Simulation summary

Calculations on ordered Hg₀.₅Zn₀.₅S(112̄0) (space group R3m) (thickness t = 8.1 Å) with PBE+D3(BJ) (remark: doubtful: it includes the strain energy of another functional's geometry) yield a surface energy per unit area of 0.42 J m-2.
Calculations on B5N3As2 (space group R3m) with PBE yield a density of electronic states g(E) within roughly 0.4 eV on either side of the Fermi level of 0.077 states/eV per atom.
Calculations on Al₃CuTi₂ (space group Cm) with PBE yield a density of electronic states g(E) within roughly 0.4 eV on either side of the Fermi level of 0.721 states/eV per atom.
Calculations on Ga₂AlB₃N₆(010) (space group Cm) (thickness t = 4.3 Å) with PBEsol yield an IP of 4.98 eV.
With r2SCAN, we obtain for an Al_Ge center (site 1 of 2) in ZrHfGe₂O₈ (space group C2) (1 in every 4 substituted) an energy of substitution of -1.34 eV.
Calculations on beta-quartz SiO₂ with PBEsol (remark: doubtful: it includes the strain energy of another functional's geometry) yield a formation energy per atom of -2.76 eV/atom. Experimentally, SiO2 (cristobalite) has a formation enthalpy of -909.5 kJ/mol (298 K).
Calculations on fluorite-type Sn₂Pt(111) (thickness t = 7.6 Å) with PBEsol yield a calculated band gap of 0.00 eV.
With LDA, we obtain for HfO₂(100) (space group Pca2₁) (thickness t = 10.4 Å) an EA of 3.42 eV. In the lab, HfO2 (phase not stated) shows an electron affinity of 2.5 eV.
Calculations on a Cd_Ga center in AlGaO₃ (space group R3c) (1 in every 8 substituted) with PBE yield a M_tot per cell of 1 μ_B and a maximum spin magnetic moment on a single atom of 0.098 μ_B.
Calculations on ordered In₀.₅Ga₀.₅P (space group P3m1) with revPBE yield a calculated band gap of 0.61 eV. Measurements on In0.5Ga0.5P (phase not stated) find a band gap of 1.83 eV (p-type).
With HSE06@PBE, we obtain for a 2D slab of claudetite I (As₂O₃) (2-layer-thick film) an IP of 6.86 eV.
Calculations on WSi₂C₃ (space group P3m1) with PBE yield a density of electronic states g(E) within roughly 0.4 eV on either side of the Fermi level of 0.299 states/eV per atom.